DFT results

compound  space group  system  functional  E_vac − E_VBM [eV]
(001)-oriented NiWO4 surface  P21/c  d_slab = 5.0 Å  HSE06  8.06